Calculated properties

mBEEF run on rhombohedral Tl2SrBaI6 (R3) finished: average electron effective mass = 1.33 m₀